Computed values

LAK on r2SCAN geometries run on amorphous ternary oxide containing gallium and zinc in a mole ratio of 2 to 1, Ga atom (bonded to 4 O; 2.92 Å from the defect) at interstitial H (charge -1; as a hydroxyl; nearest metals Ga at 2.2 Å, Ga at 2.2 Å, Zn at 2.4 Å, Ga at 2.9 Å and Ga at 3.1 Å) (remark: such values missed their lab check; a learned potential made the glass; metals trap two of the electrons) finished: gallium-71 quadrupolar coupling C_Q = -16.1 MHz
LAK on r2SCAN geometries run on amorphous InGaZnO4 (cooled at 3 K/ps), Ga atom (bonded to 4 O; 3.69 Å from the defect) at an O vacancy holding one H (charge -1; as H on metal; the missing O was bonded to 1 In, 1 Ga and 1 Zn; nearest metals Zn at 1.7 Å, In at 2.0 Å, Ga at 2.6 Å, Ga at 3.4 Å and Ga at 3.6 Å) (remark: such values missed their lab check; a learned potential made the glass; metals trap two of the electrons, and in HSE06 such forms are almost never as stable as charge +1) finished: gallium-71 quadrupolar coupling C_Q = 14.3 MHz
LAK on r2SCAN geometries run on amorphous In-Ga-Zn oxide (In:Ga:Zn = 1:4:1), Ga atom (bonded to 4 O; 3.83 Å from the defect) at interstitial H (charge -1; as a hydroxyl; nearest metals Ga at 2.3 Å, Ga at 2.5 Å, Ga at 2.5 Å, Ga at 2.9 Å and In at 3.3 Å) (remark: such values missed their lab check; a learned potential made the glass; metals trap two of the electrons, and in HSE06 such forms are almost never as stable as charge +1; includes a lasting rearrangement of the glass) finished: gallium-71 quadrupolar coupling C_Q = 6.6 MHz
HSE06 on r2SCAN geometries run on amorphous Ga-Zn oxide (Ga:Zn = 1:2), Ga atom (bonded to 4 O; to 5 O without the defect; 2.11 Å from the defect) at an O vacancy (charge +2; the missing O was bonded to 1 Ga and 3 Zn; nearest metals Ga at 2.1 Å, Zn at 2.4 Å, Zn at 2.4 Å, Zn at 2.6 Å and Zn at 3.3 Å) (remark: such values missed their lab check; a learned potential made the glass; includes a lasting rearrangement of the glass) finished: gallium-71 quadrupolar coupling C_Q = 23.7 MHz
HSE06 on r2SCAN geometries run on amorphous ternary oxide containing indium and gallium in a mole ratio of 3 to 1, Ga atom (bonded to 4 O at 1.82 to 1.87 Å), sample 6, generated by quenching, no defect introduced (remark: such values missed their lab check; a learned potential made the glass) finished: gallium-71 quadrupolar coupling C_Q = -6.3 MHz
HSE06 on r2SCAN geometries run on amorphous InGaZnO_x (In/Ga/Zn molar ratio 4/1/1), Ga atom (bonded to 4 O; 3.65 Å from the defect) at interstitial H (charge -1; as H on metal; nearest metals Zn at 1.8 Å, In at 1.8 Å, Zn at 3.2 Å, Ga at 3.4 Å and Ga at 3.7 Å) (remark: such values missed their lab check; a learned potential made the glass; usually not the lowest form at this charge; includes a lasting rearrangement of the glass) finished: gallium-71 quadrupolar coupling C_Q = 16.8 MHz
LAK on r2SCAN geometries run on amorphous ternary oxide containing indium and gallium in a mole ratio of 1 to 5, Ga atom (bonded to 4 O; to 5 O without the defect; 2.16 Å from the defect) at an O vacancy (charge 0; the missing O was bonded to 3 Ga; nearest metals Ga at 1.9 Å, Ga at 2.2 Å, Ga at 2.4 Å, Ga at 2.6 Å and Ga at 3.9 Å) (remark: such values missed their lab check; a learned potential made the glass) finished: gallium-71 quadrupolar coupling C_Q = -14.5 MHz
LAK on r2SCAN geometries run on Ga₂O₃ in the amorphous state, Ga atom (bonded to 6 O; 2.43 Å from the defect) at interstitial H (charge +1; as a hydroxyl; nearest metals Ga at 2.4 Å, Ga at 2.4 Å, Ga at 2.5 Å, Ga at 2.5 Å and Ga at 2.6 Å) (remark: such values missed their lab check; a learned potential made the glass) finished: gallium-71 quadrupolar coupling C_Q = -18.7 MHz
r2SCAN meta-GGA run on amorphous InGaZnO_x (In/Ga/Zn molar ratio 1/3/2), Ga atom (with a share of the trapped electrons; neighbours O at 1.84, 1.95 and 2.05 Å; nearest metal Zn at 2.45 Å; 1.38 Å from the defect) at an O vacancy (charge 0; the missing O was bonded to 1 Ga and 3 Zn; nearest metals Zn at 1.2 Å, Ga at 1.4 Å, Zn at 3.0 Å, Zn at 3.2 Å and Ga at 3.2 Å) (remark: such values missed their lab check; a learned potential made the glass; includes a lasting rearrangement of the glass) finished: gallium-71 quadrupolar coupling C_Q = -30.0 MHz, asymmetry parameter of the nuclear quadrupole interaction = 0.46
HSE06 on r2SCAN geometries run on amorphous InGaZnO_x (In/Ga/Zn molar ratio 1/2/1), Ga atom (bonded to 4 O; 3.20 Å from the defect) at an O vacancy with one H 3.3 Å away (charge -1; as H on metal; the missing O was bonded to 2 Ga and 1 Zn; the metals nearest to the vacant site are In at 1.5 Å, Ga at 1.8 Å, Zn at 2.1 Å, In at 3.2 Å and Ga at 3.3 Å) (remark: such values missed their lab check; a learned potential made the glass; metals trap two of the electrons, and in HSE06 such forms are almost never as stable as charge +1) finished: gallium-71 quadrupolar coupling C_Q = 10.2 MHz
HSE06 on r2SCAN geometries run on amorphous ternary oxide containing indium and gallium in a mole ratio of 2 to 1, Ga atom (bonded to 4 O; 3.00 Å from the defect) at an O vacancy (charge 0; the missing O was bonded to 1 In and 2 Ga; nearest metals In at 1.8 Å, Ga at 1.8 Å, Ga at 2.7 Å, Ga at 3.0 Å and In at 3.6 Å) (remark: such values missed their lab check; a learned potential made the glass; the structure isn't a minimum in HSE06; it may ionize in a larger cell) finished: gallium-71 quadrupolar coupling C_Q = 25.6 MHz
HSE06 on r2SCAN geometries run on amorphous InGaZnO_x (In/Ga/Zn molar ratio 3/2/1), Ga atom (neighbours O at 1.85, 1.88 and 1.89 Å; H at 1.64 Å; nearest metal Zn at 3.03 Å; 1.64 Å from the defect) at an O vacancy holding one H (charge +1; as H on metal; the missing O was bonded to 1 Ga and 3 Zn; nearest metals Ga at 1.8 Å, Zn at 2.1 Å, Zn at 2.4 Å, Zn at 2.5 Å and In at 3.2 Å) (remark: such values missed their lab check; a learned potential made the glass) finished: gallium-71 quadrupolar coupling C_Q = -16.4 MHz, asymmetry parameter of the nuclear quadrupole interaction = 0.38
HSE06 on r2SCAN geometries run on amorphous Ga-Zn oxide (Ga:Zn = 5:1), Ga atom (bonded to 4 O at 1.81 to 1.95 Å), defect-free, quenched sample 7 (remark: such values missed their lab check; a learned potential made the glass) finished: gallium-71 quadrupolar coupling C_Q = 29.0 MHz
HSE06 on r2SCAN geometries run on amorphous ternary oxide containing indium and gallium in a mole ratio of 1 to 1, Ga atom (bonded to 4 O; 3.96 Å from the defect) at two interstitial H from a split H2 (charge 0; as one H on metal and a hydroxyl; the metals nearest to either H are In at 1.8 Å, Ga at 2.3 Å, In at 2.7 Å, In at 2.7 Å and In at 2.8 Å) (remark: such values missed their lab check; a learned potential made the glass) finished: gallium-71 quadrupolar coupling C_Q = 13.9 MHz
LAK on r2SCAN geometries run on amorphous In-Ga oxide (In:Ga = 1:2), Ga atom (bonded to 5 O; 3.80 Å from the defect) at interstitial H (charge +1; as a hydroxyl; nearest metals Ga at 2.5 Å, In at 2.9 Å, In at 2.9 Å, Ga at 3.0 Å and Ga at 3.2 Å) (remark: such values missed their lab check; a learned potential made the glass; the structure isn't a minimum in HSE06) finished: gallium-71 quadrupolar coupling C_Q = 11.9 MHz
r2SCAN meta-GGA run on amorphous Ga-Zn oxide (Ga:Zn = 1:1), Ga atom (bonded to 4 O at 1.84 to 1.94 Å), defect-free, quenched sample 7 (remark: such values missed their lab check; a learned potential made the glass) finished: gallium-71 quadrupolar coupling C_Q = 24.5 MHz, asymmetry parameter of the nuclear quadrupole interaction = 0.24
r2SCAN meta-GGA run on amorphous InGaZnO_x (In/Ga/Zn molar ratio 1/1/2), Ga atom (bonded to 4 O; 2.93 Å from the defect) at an O vacancy holding one H (charge +1; as H on metal; the missing O was bonded to 2 Ga and 1 Zn; nearest metals Ga at 1.8 Å, Zn at 2.2 Å, Ga at 2.9 Å, Zn at 3.1 Å and Zn at 3.2 Å) (remark: such values missed their lab check; a learned potential made the glass; includes a lasting rearrangement of the glass) finished: gallium-71 quadrupolar coupling C_Q = 22.7 MHz, asymmetry parameter of the nuclear quadrupole interaction = 0.05
r2SCAN meta-GGA run on amorphous ternary oxide containing gallium and zinc in a mole ratio of 1 to 5, Ga atom (bonded to 4 O; 2.45 Å from the defect) at interstitial H (charge -1; as a hydroxyl; nearest metals Zn at 2.4 Å, Ga at 2.4 Å, Zn at 2.5 Å, Zn at 2.7 Å and Zn at 2.7 Å) (remark: such values missed their lab check; a learned potential made the glass; metals trap two of the electrons, and in HSE06 such forms are almost never as stable as charge +1; includes a lasting rearrangement of the glass) finished: gallium-71 quadrupolar coupling C_Q = -20.0 MHz, asymmetry parameter of the nuclear quadrupole interaction = 0.13
r2SCAN meta-GGA run on amorphous InGaZnO_x (In/Ga/Zn molar ratio 2/3/1), Ga atom (with a share of the trapped electrons; neighbours O at 1.87, 1.89 and 1.93 Å; nearest metal In at 2.69 Å; 1.6 Å from the defect) at an O vacancy (charge 0; the missing O was bonded to 1 In and 2 Ga; nearest metals Ga at 1.6 Å, In at 1.7 Å, Ga at 2.8 Å, Ga at 3.2 Å and Ga at 3.6 Å) (remark: such values missed their lab check; a learned potential made the glass; includes a lasting rearrangement of the glass) finished: gallium-71 quadrupolar coupling C_Q = -13.1 MHz, asymmetry parameter of the nuclear quadrupole interaction = 0.41
HSE06 on r2SCAN geometries run on amorphous InGaZnO_x (In/Ga/Zn molar ratio 5/1/3), Ga atom (bonded to 4 O at 1.86 to 1.90 Å), sample 6, generated by quenching, no defect introduced (remark: such values missed their lab check; a learned potential made the glass) finished: gallium-71 quadrupolar coupling C_Q = 19.3 MHz